DFT results

A zinc-on-gallium antisite defect (ZnGa) in InGaZnO4 (space group P2/m) (ordered cations, spin moment of 2 μB in the +1 charge state and 1 μB in the 0 charge state, with the +1 state in a metastable geometry) was studied in r²SCAN + one-dimensional multiphonon theory with HSE06 coupling (remark: one charge would lose its carrier to a band; depends on the cell's size; near or past the s-wave limit, so it only shows fast capture; such values missed their lab check badly, and real capture can be far faster), where its hole capture cross section by direct multiphonon emission at room temperature for the defect in charge state 0 equals 7.5e-18 cm².
Within CCSD(T)//ωB97X-D3(BJ), the gas-phase dissociative ionization e⁻ + LaI3 → LaI2⁺ + I + 2 e⁻ (remark: not checked against measurements; includes a large, rough spin-orbit shift) is found to have an E_th (thermochemical, 0 K) of 9.78 eV.
Within r²SCAN + Boltzmann transport, Al-terminated C2/m CuAl(001) with 15.8 O atoms per nm², deposited at random and annealed (mean of 2 samples, cut with its top layer 0.22 Å above the next (Al) layer, termination variant 1, 146 Å² surface cell, cell with β = 125°) (remark: this method missed its lab check on pure metals; the bare face reconstructs in this cell) is found to have a complement of the specularity parameter, 1 - p (0 for specular scattering) of 0.577, a Δρ·d per surface, thick-film limit, averaged over current directions of 13.54 μΩ cm nm, a dρ/d(1/t) per surface in the thick-film limit, J ∥ [010] of 9.56 μΩ cm nm and a dρ/d(1/t) per surface in the thick-film limit, J ∥ [100] of 17.49 μΩ cm nm.
Within r²SCAN+rVV10, the etch step PF3(g) → F (on 2 Mg) + PF2 (on 2 Mg and 1 O) (PF3 breaking its P-F bond) on MgO(100) (clean surface) (cell area 1.41 nm²) (remark: the saddle covers only a later part of the step; the saddle may be that of another motion) is found to have a zero-point energy correction to the TS energy with respect to the isolated reactants of 0.02 eV.
the dissociation of adsorbed CH3C(O)CC(CH)O into adsorbed CH2C(O)CC(CH)O and H on Mo(110) was studied in harmonic transition-state theory on rev-vdW-DF2 (remark: this method missed its lab check on barriers), where its log10(k_f/s⁻¹) at 200 °C equals 5.1, its log10(k_f/s⁻¹) at 300 °C equals 6.4, its log10(k_f/s⁻¹) at 400 °C equals 7.4 and its common logarithm of the rate constant of the back reaction in s⁻¹ per site, at 300 °C and unit coverages equals 5.4.
Within ωB97M-V/SMD//B3LYP-D4, Si-Si bond breaking by aqueous HF in the presence of acetic acid for silicon modeled as a Si(SiH3)2(OH)-SiH3 cluster (with 3 extra water molecules treated explicitly, 1 mol L⁻¹ preassembled etchant, via an associative pathway) (remark: this method missed its lab check) is found to have a gas-phase electronic contribution to the activation free energy at 25 °C of 54.9 kJ/mol, a continuum solvation contribution to the Gibbs energy of activation at 25 °C of -26.9 kJ/mol, a ΔZPE term of the free-energy barrier ΔG‡ at 25 °C of 1.6 kJ/mol, a ΔH‡_thermal (25 °C, excl. ZPE) of -0.1 kJ/mol and a −TΔS‡ at 25 °C of 57.3 kJ/mol.
Within rev-vdW-DF2//r²SCAN+rVV10, the reaction O-H* + MoO2Cl2 → O-MoOCl2(OH)* on TiN(111) ending in a complete oxygen layer at the would-be nitrogen sites, with every third O atom bonded to H (surface cell area 0.93 nm²) (remark: r2SCAN+rVV10 missed its lab check on barriers; crowded by its periodic images; the adsorbed molecule is an ion) is found to have an activation barrier from the adsorbed state of 0.05 eV.
Within unimolecular rate theory on CCSD(T)//PBE0-D3(BJ), gaseous Al(MeCp) (10 Pa in N2 carrier gas at 100 Pa) (remark: the same calculation in ωB97M-V missed its lab check on main-group rates) is found to have an upper-limit log10 k_tot (k_tot in s⁻¹), single-step unimolecular dissociation, all channels, 100 °C of -35.4, an upper-limit log10 k_tot (k_tot in s⁻¹), single-step unimolecular dissociation, all channels, 200 °C of -24.3, an upper-limit log10 k_tot (k_tot in s⁻¹), single-step unimolecular dissociation, all channels, 300 °C of -17.0, an upper-limit log10 k_tot (k_tot in s⁻¹), single-step unimolecular dissociation, all channels, 400 °C of -11.9 and a lower-limit temperature for total one-step unimolecular decomposition at 0.01 s⁻¹ of 745 °C.
Within r²SCAN with semicore states, an O atom (bonded to 4 In at 2.17 to 2.27 Å) in In2O3 with an amorphous structure (sample 1, generated by quenching, no defect introduced) (remark: such values missed their lab check; a learned potential made the glass) is found to have a ¹⁷O quadrupole coupling constant (C_Q) of 3.98 MHz.
Within r²SCAN+rVV10, the reaction O-H* + Ru(acac)3 → O-Ru(acac)2* + Hacac (Ru(acac)3 = tris(acetylacetonato)ruthenium) at a full inhibitor layer of bis(dimethylamino)dimethylsilane (bound by SiMe2(NMe2)2 + H* → SiC4H12N* + C2H7N; 0.7 per nm²) on SiOCH, modeled as methylated amorphous SiO2 with 2.8 Si-CH3 and 1.4 OH per nm² (surface cell area 1.45 nm²) (remark: one patch of a glass that a learned potential made; the slab may have a lower form) is found to have a q_B(reacting H, TS) from Bader charge analysis of 0.67 e and a q_B(reacting Ru, TS) from Bader charge analysis of 1.69 e.
W(NtBu)2(NMe2)2 adsorbed on Si0.5Ge0.5(100)-(2×1), with one Cl on each dimer atom (not dissociated, surface concentration 0.41E14 cm-2) was studied in r²SCAN+rVV10 (remark: the gap nearly closes, so it's sensitive to the cell and method; one random arrangement of the alloy), where its distortion energy of the surface on adsorption equals 0.01 eV, its adsorbate deformation energy equals 0.04 eV, its interaction energy (E_int) of the distorted fragments, adsorbate and surface equals -0.66 eV and its nonlocal dispersion contribution to the adsorption energy equals -0.49 eV.
Within PBEsol + Landauer transport, S at the Σ7 (111) twist grain boundary in fcc Cu (substitutional at Cu site, 0.86 solute atoms/nm²) (remark: the same calculation in r2SCAN missed its lab check on pure metals' clean boundaries; the solute changed the boundary's structure; may not be converged) is found to have a solute-induced increase in specific grain boundary resistance of 0.063 fΩ m², a RA product of 0.169 fΩ m², an average probability of electron reflection of 15.8 % and a G/A (Landauer) of 0.9388 ×10¹⁵ S/m².
Within CCSD(T)//ωB97X-D3(BJ), the gas-phase dissociation 1,4-C6H4(NH2)2 → C6H6N (SMILES Nc1cc[c]cc1) + NH2 (parent molecule: 1,4-diaminobenzene) (remark: not checked against measurements) is found to have a bond dissociation energy (BDE) at 0 K of 4.37 eV.
The band of the wag of SiH2 bonded to C and Ge (mixed with the rock of CH3 bonded to Si; one mode per cell) at the reacting site after the step SiH3CH3(g) → SiH2CH3* + H* (at neighbouring atoms of two dimers in one row (bare Ge and bare Ge)) on clean Si(001)-(2×1) surface (2.4 nm² surface cell) was studied in r²SCAN+rVV10 (remark: not checked against measurements; this method's intensities are noisy on Si and Ge, and weak ones by twofold or more; the product may have lower forms), where its per-cell infrared absorption intensity for light polarized normal to the surface equals 3.3 km/mol.
Within rev-vdW-DF2, the reaction chain-C6* → CCCC* + C2* on Si-terminated PtSi(011) (axes b < a < c) (chain-C6: a chain of bare carbon atoms) is found to have a transition-state C–C bond length for the bond being broken of 2.12 Å, an abs(ν_imag) at the TS, rigid slab of 324 cm-1, a net charge on the adsorbate at the saddle point (Bader partitioning) of -2.63 e and a zero-point energy correction to the forward activation energy of -0.09 eV.
the Σ9 (111)/(-1-15)[1-10] asymmetric tilt grain boundary in rock-salt TaC was studied in PBEsol + SOC + Landauer transport (remark: the same calculation in r2SCAN missed its lab check on pure metals' clean boundaries), where its RA product equals 2.50 fΩ m², its average electron reflection coefficient, incident from the (111) grain equals 74.3 %, its average electron reflection coefficient, incident from the (-1-15) grain equals 71.2 % and its G/A (Landauer) equals 0.2911 ×10¹⁵ S/m².
A substitutional germanium impurity at the aluminum site (GeAl) in alpha-Al2O3 (space group R-3c) (charge -2, spin 1/2, about C3 symmetry, nucleus: Al with 6 O at 1.84 to 2.00 Å, 4.52 Å from the atom with the most spin, mean of 3 alike) was studied in HSE (remark: this charge is never the stable one; the isotropic part lacks core polarization), where its aluminum-27 A-tensor principal value closest to zero equals 5.38 MHz, its principal ²⁷Al hyperfine coupling of second-largest magnitude equals 5.61 MHz and its largest-magnitude principal value of the ²⁷Al hyperfine tensor equals 7.22 MHz.
An In atom (bonded to 5 O; 3.39 Å from the defect) at an O vacancy (charge 0; the missing O was bonded to 2 In and 1 Ga; nearest metals In at 1.7 Å, In at 1.7 Å, Ga at 2.6 Å, Ga at 3.1 Å and Ga at 3.3 Å) in amorphous indium-gallium oxide (2:1 In:Ga) was studied in r²SCAN (remark: such values missed their lab check, which had only other elements; a learned potential made the glass; it may ionize in a larger cell), where its ¹¹⁵In quadrupolar coupling constant C_Q equals 303 MHz and its EFG tensor asymmetry equals 0.15.
Within transition-state theory on HSE06-D3(BJ)//r²SCAN+rVV10, the reaction NH2* + PhCOOH → C7H5O2* + NH3 (PhCOOH = benzoic acid) on amorphous Si3N4 with 4.3 NH2 and 4.3 NH per nm² (1.16 nm² cell, gas at 10 Pa) (remark: not checked against measurements; its edge-sharing tetrahedra may be unusually reactive; one patch of a glass that a learned potential made; the slab has a lower form) is found to have a k_B T² d ln k_des/dT for the gaseous product at 250 °C of 0.21 eV and a log10 of the rate coefficient for desorption of the gaseous product in s⁻¹ at 250 °C of 12.9.
Within RPBE//rev-vdW-DF2, the Langmuir–Hinshelwood step cyclo[C(CH)CCCCHCH](a) + O(a) → cyclo[C(C)CCCCHCH](a) + OH(a) over Ru(10-15) is found to have a barrier height from the separately adsorbed reactants of 1.77 eV.
SrAl2 (space group Imma) (crystal structure from r2SCAN, cell edges a, c, b in order of increasing length) was studied in LAK, where its ballistic conductance per unit area across the (001) plane equals 0.0904 ×10¹⁵ S/m², its ballistic conductance per unit area across the (100) plane equals 0.150 ×10¹⁵ S/m², its ballistic conductance per unit area across the (010) plane equals 0.0797 ×10¹⁵ S/m², its ballistic conductance per unit area across the (110) plane equals 0.138 ×10¹⁵ S/m², its ballistic conductance per unit area across the (101) plane equals 0.140 ×10¹⁵ S/m² and its ballistic conductance per unit area across the (011) plane equals 0.0897 ×10¹⁵ S/m².
Within PBE0-D3(BJ)//ωB97X-D3(BJ), gaseous InMe(AsH3) (name: (arsine)(methyl)indium) (remark: not checked against measurements; more diffuse functions might bind the anion more) is found to have an AEA of 0.23 eV and an anion vertical electron detachment energy (VEDE) of 0.31 eV.
The reaction Hf* + 4 F* + 2 HCl(g) → Hf vacancy + HfF2Cl2(g) + 2 HF(g) at a top Hf atom (originally bonded to 6 F) on amorphous HfOF2 model (1.39 nm² supercell) was studied in r²SCAN+rVV10 (remark: this method missed its lab check on which materials etch; one site of one small amorphous model), where its overall reaction energy per removed atom equals 3.32 eV.
Sb3 cluster adsorbed on the clean (-111) surface of monoclinic HfO2 (most stable structure located, not reacted with the substrate) was studied in r²SCAN+rVV10 (remark: this method missed its lab check), where its energy gain per atom on clustering of isolated adatoms (positive if clustering is favorable) equals 1.21 eV, its binding energy of one atom to the rest of the adsorbed cluster, relative to an isolated adatom (positive if bound) equals 1.78 eV and its binding energy per atom relative to free atoms (positive = bound) equals 2.43 eV.